Computed values

r2SCAN run on MgCo4Sn6 (space group I-42m) finished: formation energy from the elements = -0.01 eV per atom